DFT results

CoMn2V3O8 (cobalt manganese vanadium oxide) [R-3m], (0001) facet by RPBE -> non-dissociative CO2 adsorption energy with the RPBE functional -0.72 eV
CrRhO3 (chromium rhodium oxide) [R-3], (01-12) facet by RPBE -> non-dissociative CO2 adsorption energy with the RPBE functional -0.11 eV